When Sc<sub>2</sub>Cr<sub>4</sub>Al<sub>3</sub>C<sub>3</sub>(110) surface in C2/c, no. 15 (terminated by Sc over Al) is calculated with DFT (r2SCAN), the workfunction is 3.48 eV.

We ran DFT (r2SCAN) on ZrNiGa(0001) surface in P-62m, no. 189 (terminated by Zr<sub>3</sub>Ni over Ni<sub>2</sub>Ga<sub>3</sub>) and found that its workfunction is 3.49 eV.

When K2NiF4-type Sr<sub>2</sub>CoO<sub>4</sub>(101) surface (terminated by a half layer of O over Sr) is calculated with DFT (r2SCAN), the workfunction is 3.34 eV.

We ran DFT (r2SCAN) on In<sub>3</sub>Sn(100) surface in P4/mmm, no. 123 (terminated by 2 In over InSn) and found that its workfunction is 4.05 eV.

We ran DFT (r2SCAN) on CsCl-type VTc(100) surface (terminated by Tc over V) and found that its workfunction is 3.89 eV.

We ran DFT (r2SCAN) on B2 HoRh(111) surface (terminated by Rh over Ho) and found that its workfunction is 3.88 eV.

We ran DFT (r2SCAN) on Ca<sub>2</sub>MgRuO<sub>6</sub>(010) surface in P2<sub>1</sub>/c, no. 14 (terminated by O over O) and found that its workfunction is 5.54 eV.

When Ba<sub>2</sub>Pd<sub>4</sub>In<sub>3</sub>Sn(001) surface in P-4m2, no. 115 (terminated by Ba over In) is calculated with DFT (r2SCAN), the workfunction is 1.88 eV.

When Cu<sub>5</sub>Sn<sub>2</sub>S<sub>7</sub>(20-1) surface in C2, no. 5 (terminated by a half layer of Cu over S) is calculated with DFT (r2SCAN), the workfunction is 5.55 eV.

We ran DFT (r2SCAN) on CuPSe(010) surface in Pnma, no. 62 (terminated by CuPSe over CuPSe) and found that its workfunction is 5.27 eV.

We ran DFT (r2SCAN) on EuAu<sub>2</sub>Si<sub>2</sub>(101) surface in I4/mmm, no. 139 (terminated by Au over Si) and found that its workfunction is 4.85 eV.

When the (101) surface of YCoGa5 in P4/mmm (ending in Ga over Ga and CoGa) is calculated with DFT (r2SCAN), the workfunction is 4.53 eV.